DFT results

phase III disodium sulfate
functional: r2SCAN
net magnetization: 0.00 μ_B/atom

Bi2SeS2 (R-3m)
functional: r2SCAN+rVV10
net magnetization: 0.00 μ_B/atom

Cd2SnGeP4 (No. 82)
functional: r2SCAN+rVV10
net magnetization: 0.00 μ_B/atom

Sr2BN2Cl (No. 62)
functional: r2SCAN
net magnetization: 0.00 μ_B/atom

Mg2Cr3O8 (No. 186)
functional: HSE06
remark: the magnetic order is undecided
net magnetization: 0.46 μ_B/atom

YFe4Ge2 (Pnnm)
functional: r2SCAN
net magnetization: 1.40 μ_B/atom

ZrBe (No. 63)
functional: r2SCAN
remark: the magnetic order is undecided
net magnetization: 0.29 μ_B/atom

Ca5Te4S (No. 71)
functional: r2SCAN
net magnetization: 0.00 μ_B/atom

Zr2N2S (P63/mmc)
functional: r2SCAN
net magnetization: 0.00 μ_B/atom

Al2IrO6 (No. 136)
functional: r2SCAN
net magnetization: 0.00 μ_B/atom

Cd2ZnSe3 (No. 44)
functional: HSE06+D3
net magnetization: 0.00 μ_B/atom

Al5Si (Cmmm)
functional: r2SCAN
net magnetization: 0.00 μ_B/atom